DFT results

## Σ3 (110) twist grain boundary in fcc Ag
DFT-r2SCAN results
remark: a lower structure may exist
shortest Ag-Ag distance: 2.74 Å

## amorphous 5:1:3 indium-gallium-zinc oxide, Zn atom (bonded to 4 O; 3.37 Å from the defect) at interstitial H (charge -1; as a hydroxyl; nearest metals Ga at 2.4 Å, Ga at 2.5 Å, In at 2.6 Å, Zn at 3.0 Å and In at 3.1 Å)
LAK on r2SCAN geometries results
remark: such values missed their lab check; a learned potential made the glass; it may ionize in a larger cell; metals trap two of the electrons, and in HSE06 such forms are almost never as stable as charge +1; includes a lasting rearrangement of the glass
quadrupole coupling C_Q of ⁶⁷Zn: 15.5 MHz

## (2×2)-O/Ru(0001) (0.25 ML, hcp hollow), surface O atom (bonded to Ru, and to Si of the adsorbate; 0.8 Å above the adsorbate-free surface's top heavy atom) beside reacted SiHCl3 (split into Cl2Si (on O and Ru), H (on Ru) and Cl (on Ru)), adsorption density 0.99 nm⁻²
PBEsol ΔSCF on r2SCAN+rVV10 geometries results
remark: its lab check passed, but had no case like this; other products may be lower
core-level O 1s binding energy (from the Fermi level, calibrated to one measured line): 529.44 eV

## a-In-Ga-O (cation ratio In:Ga = 2:1), H atom (of a hydroxyl; nearest O at 1.016 and 1.54 Å; its O has Ga at 1.91 Å (which has 4 O), Ga at 1.95 Å (5 O)) at interstitial H (charge +1; as a hydroxyl; nearest metals Ga at 2.3 Å, Ga at 2.5 Å, In at 2.7 Å, In at 3.1 Å and In at 3.3 Å)
DFT-r2SCAN results
remark: such values missed their lab check, which had only other elements; a learned potential made the glass; includes a lasting rearrangement of the glass
quadrupole coupling C_Q of ²H: 0.156 MHz
field-gradient asymmetry η: 0.15